Compound & Case & Theory & Remark & Bader atomic charge of the O atom taking part in the reaction, at the transition state [e] & Bader atomic charge of the H atom taking part in the reaction, at the transition state [e] & Bader atomic charge of the Ru atom taking part in the reaction, at the transition state [e] & Bader atomic charge of the C atom taking part in the reaction, at the transition state [e] \\
\hline
methylated a-SiO$_2$ (SiOCH model) with 2.8 Si-CH$_3$ and 1.4 OH per nm² & reaction O-H* + Ru(EtCp)2 → O-Ru(EtCp)* + EtCpH (Ru(EtCp)2 = bis(ethylcyclopentadienyl)ruthenium) at a full inhibitor layer of hexamethyldisilazane (bound by SiMe3(NHSiMe3) + H* → SiC3H9* + SiC3H11N; 0.7 per nm²), supercell area of 1.45 nm² & r2SCAN+rVV10 & one patch of a glass that a learned potential made; the slab may have a lower form & -1.45 & 0.42 & 0.79 & -0.19 \\